MgHf₂Ta₂C₂ [P3̄m1, #164] / DFT-r2SCAN / ρ 11.37 g/cm³ / E_hull (compound itself excluded from the hull) 54 meV atom⁻¹ / atomization energy per atom 7.10 eV/atom / DOS at the Fermi level 0.37 per eV per atom
Sc2SeS2 [C2/c] / r2SCAN+rVV10 / ρ 3.52 g/cm³ / E_hull (compound itself excluded from the hull) 43 meV atom⁻¹ / atomization energy per atom 5.55 eV/atom